Q: What does r²SCAN+rVV10 give for monoclinic BeLiI₃ (space group #12)?
A: The density ρ is 4.07 g cm⁻³, the ΔE vs. competing phases is 29 meV atom⁻¹ and the cohesive energy (E_coh) is 2.88 eV per atom.

Q: What does r²SCAN+rVV10 give for tetragonal potassium magnesium trichloride (space group #127)?
A: The magnetic moment per atom is 0.00 μB per atom.

Task: estimate the linear response in PBEsol result for tetragonal Al₂PdTc₂ (space group #139).
Answer: electron-phonon interaction constant λ 0.27

Task: estimate the DFT-r2SCAN result for orthorhombic Sn₂HgSrO₆ (space group #31).
Answer: elastic shear modulus 76 GPa and E-modulus 199 GPa

Q: What does DFT-PBEsol give for Pb2WO5 (space group Cc)?
A: The cell volume per atom is 14.8 Å³/atom.

Task: estimate the DFT-r2SCAN result for hexagonal AgS (space group #194).
Answer: optical transmission window width above the lowest-energy plasmon 0.00 eV, photon-energy span of the hyperbolic band 0.83 eV, chroma C* 17, CIE 1976 lightness (L*) 42, a* value 15 and CIELAB b* -9

Task: estimate the r²SCAN+rVV10, from the optical spectrum result for NaCl-type indium(II) telluride.
Answer: Drude plasma frequency 6.80 eV

Task: estimate the DFT-r2SCAN result for rhombohedral Ba₂P (space group #166).
Answer: 300 K resistivity of 8-nm-wide square nanowires calculated with the r²SCAN functional 48.6 μΩ cm

Task: estimate the r²SCAN+rVV10 result for tetragonal GaInCdTe₄ (space group #82).
Answer: calculated Kane parameter E_p for the transition across the lowest direct bandgap 3.69 eV and calculated blueshift of the optical absorption onset from the electronic band gap 0.20 eV

Task: estimate the r²SCAN+D4 result for rhombohedral lanthanum oxide iodide (space group #166).
Answer: formation energy from the elements -2.97 eV per atom

Q: What does DFT-PBEsol give for hexagonal GaZn₃ (space group #194)?
A: The magnetic moment per atom is 0.00 μB per atom.

Q: What does r²SCAN+rVV10 give for rhombohedral Ca₃Sb₂Te₂S₄ (space group #166)?
A: The calculated E_g is 1.30 eV.

Task: estimate the r²SCAN+rVV10 result for rhombohedral IrRh₃Ca₂ (space group #166).
Answer: formation energy from the elements -0.44 eV per atom

Q: What does DFT-r2SCAN give for tetragonal InPS₄ (space group #82)?
A: The formation energy from the elements is -0.49 eV per atom.

Task: estimate the r²SCAN+rVV10 result for rhombohedral La₂H₅ (space group #166).
Answer: intraband plasma frequency maximised over crystal directions 2.58 eV and largest minus smallest principal plasma frequency 1.83 eV

Task: estimate the DFT-HSE06 result for monoclinic AlInTe₃ (space group #9).
Answer: calculated E_g 1.63 eV

Q: What does DFT-HSE06 give for LiFeSe2 (space group I-42d)?
A: The calculated E_g is 2.20 eV.

Task: estimate the DFT-r2SCAN result for orthorhombic RhOsNdB₂ (space group #43).
Answer: density ρ 10.19 g cm⁻³, ΔE vs. competing phases 9 meV atom⁻¹ and N(E_F) 0.24 per eV per atom

Task: estimate the r²SCAN+D4 result for monoclinic SbO₂F (space group #9).
Answer: density ρ 5.80 g cm⁻³

Q: What does r²SCAN+rVV10 give for tetragonal Cs₂HF (space group #123)?
A: The density ρ is 4.82 g cm⁻³, the ΔE vs. competing phases is 31 meV atom⁻¹ and the cohesive energy (E_coh) is 2.77 eV per atom.

Task: estimate the DFT-PBEsol result for tetragonal Zr₂YN₃ (space group #139).
Answer: electrical resistivity due to phonon scattering at 300 K along the least resistive direction 17.14 μΩ cm, maximum-to-minimum directional resistivity ratio 1.13 and square-wire resistivity ρ (w = 8 nm, T = 300 K) 28.1 μΩ cm

Task: estimate the DFT-r2SCAN result for tetragonal In₂Li (space group #139).
Answer: density ρ 5.91 g cm⁻³, cohesive energy (E_coh) 2.36 eV per atom and N(E_F) 0.251 per eV per atom

Task: estimate the a learned potential, harmonic, on a structure that the potential relaxed and DFT didn't result for NaCa2N (space group R-3m).
Answer: frequency of the softest zone-centre optic mode with a machine-learning interatomic potential (negative when imaginary) 30 cm^-1, maximum phonon frequency at Γ from a machine-learned interatomic potential (no NAC) 387 cm^-1, MLIP-predicted frequency of the softest cell-doubling mode (negative for an unstable mode) 14 cm^-1, largest imaginary phonon frequency from a machine-learning potential (given as negative, 0 if none) 0 cm^-1, upper limit of the phonon spectrum predicted by an ML potential 473 cm^-1 and average phonon frequency from a machine-learning interatomic potential 211 cm^-1

Q: What does DFT-r2SCAN give for cubic calcium nitride fluoride (space group #227)?
A: The density ρ is 3.07 g cm⁻³, the ΔE vs. competing phases is -68 meV atom⁻¹ and the cohesive energy (E_coh) is 4.72 eV per atom.

Task: estimate the r²SCAN+rVV10 result for rhombohedral AlGePo (space group #166).
Answer: maximum eigenvalue of the hole effective-mass tensor 0.85 m₀, VB1–VB2 splitting at the VBM 0.68 eV, minimum interband spacing to the next-higher band over near-edge electron states 0.92 eV, minimum energy spacing between the highest and second-highest valence bands near the band edge 0.59 eV, larger of the average electron and hole effective masses 0.22 m₀ and contrast between the preferred directions of electrons and holes 22.0

Q: What does DFT-r2SCAN give for hexagonal Ga₂CdPt₃ (space group #191)?
A: The cell volume per atom is 18.1 Å³/atom.

Task: estimate the DFT-r2SCAN result for cubic FeVGe (space group #216).
Answer: largest atomic magnetic moment 2.08 Bohr magnetons, μ_0M_s 0.24 T and magnitude of the spin polarization at the Fermi level 51 %

Task: estimate the DFT-r2SCAN result for triclinic CaZnS₄C₄N₄ (space group #2).
Answer: magnetic moment per atom 0.00 μB per atom

Task: estimate the DFT-r2SCAN result for KNa2BeF5 (space group I4/mcm).
Answer: formation energy from the elements -3.19 eV per atom

Q: What does DFT-r2SCAN give for cubic ScAgCs₂F₆ (space group #225)?
A: The density ρ is 4.90 g cm⁻³, the ΔE vs. competing phases is -21 meV atom⁻¹ and the cohesive energy (E_coh) is 4.57 eV per atom.

Q: What does DFT-r2SCAN give for triclinic Al₁₁Re₂W₂ (space group #2)?
A: The density ρ is 7.48 g cm⁻³, the ΔE vs. competing phases is 16 meV atom⁻¹, the cohesive energy (E_coh) is 4.98 eV per atom and the N(E_F) is 0.13 per eV per atom.

Task: estimate the r²SCAN, of the electrons alone, at long wavelengths result for monoclinic sodium orthophosphate (space group #11).
Answer: index of refraction 1.480 and Δn 0.005
Experiment gives Na3PO4 (P-421c) a refractive index of 1.493 (at 589 nm, least principal value).